At the LAK on r²SCAN geometries level, an O atom (bonded to 3 In and 1 Zn; 2.88 Å from the defect) at interstitial H (charge -1; as H on metal; nearest metals In at 1.8 Å, Zn at 2.3 Å, Zn at 2.6 Å, Zn at 2.7 Å and In at 3.2 Å) in amorphous In-Zn-O with In:Zn = 1:1 (remark: such values missed their lab check; a learned potential made the glass; usually not the lowest form at this charge) shows a ¹⁷O quadrupolar coupling constant C_Q of -2.12 MHz.